Calculated properties

MACE-MPA-0 (machine-learned potential) gives magnesium mercury zinc selenide (MgHg2ZnSe4) (space group Fmm2, #42) an atomic volume of 28 Å³/atom.